Simulation summary

pristine platinum (111) substrate, Ga atom (in C2H5Ga; bonded to C, and to 3 Pt of the surface) of reacted GaEt3 (split into C2H5Ga (on Pt) and 2 × C2H5 (on Pt)), coverage = 0.94/nm2
functional: r2SCAN on r2SCAN+rVV10 geometries
remark: other products may be lower
Bader charge of Ga (ground state): 0.98 e
Bader charge of Ga (with the core hole, counting its charge): 1.02 e
adsorbate's gain of Bader electrons with the core hole (which overstates the charge transfer): 0.94

rearranged bare-surface C54-TiSi₂(001) with 7.7 O atoms per nm² adsorbed, removal of one surface atom as TiO2(g), 1.57 nm² slab cell
functional: rev-vdW-DF2//r2SCAN+rVV10
remark: not checked against measurements; a rebuilt layer, which a real surface needn't reach; an upper bound
removal energy (at the easiest site found, with any ligands taken from the surface): 6.60 eV

initially clean GaN(101̄0) after adsorption of 8.1 H atoms per nm², 0.99 nm² slab cell
functional: r2SCAN+rVV10
mean Bader charge before the modification (surface N bonded to 1 H of the added atoms): -1.59 e
mean Bader charge after the modification (surface N bonded to 1 H of the added atoms): -1.49 e
mean length of the intact back bonds to Ga before the modification (surface N bonded to 1 H of the added atoms): 1.858 Å
mean length of the intact back bonds to Ga after the modification (surface N bonded to 1 H of the added atoms): 1.951 Å

amorphous Al2O3 on amorphous InGaZn4O7, O atom (bonded to 3 Al at 1.88 to 1.95 Å and 1 Zn at 2.22 Å; 5.1 Å from the defect's centre; 0.6 Å into the amorphous Al2O3 from the interface) at an O vacancy (charge 0; 1.0 Å into the amorphous InGaZn4O7 from the interface) in a stack
functional: PBEsol ΔSCF on HSE06 geometries
remark: atoms' shifts narrowly missed their lab check; one small model of the interface; includes a wider rearrangement of the stack; atoms move off their sites
core-level O 1s binding-energy shift (relative to the mean line inside the amorphous Al2O3 without the defect): 1.40 eV
initial-state part of the O 1s shift (relative to the mean line inside the amorphous Al2O3 without the defect): 1.89 eV
final-state (screening) part of the O 1s shift (relative to the mean line inside the amorphous Al2O3 without the defect): -0.49 eV